Crystal & Space group & Case & Theory & Volume per atom [Å³ per atom] \\
\hline
AsIn2N & R3m & -2% biaxial strain in the (0001) plane & GGA-PBE & 21.6 \\
Pt3Cd3Ge2 & Pmm2 & - & GGA-PBEsol & 18.0 \\
Cr2Si6W & C222 & - & GGA-PBEsol & 12.3 \\
Al2NP & P3m1 & - & r²SCAN & 14.9 \\